Calculated properties

Mo(N(CH3)2)4/purge/B2H6/purge sequence for thermal ALD of Mo on Mo(110), doses: 10 Pa for 2 s then 100 Pa for 10 s, with 5 s purges by a mean-field microkinetic model on RPBE//rev-vdW-DF2 (worse than guessing on published processes) (remark: this model missed its lab check; the model has no sink for the precursor's carbon, so any that stays limits growth; saturation is unsure, as dense layers rebuild the surface; no growth of Mo, with solid MoB2 favoured; that may be false, as this functional puts deposition too far uphill) => net Mo gain per ALD cycle at a substrate temperature of 100 °C 0.00 atoms/nm²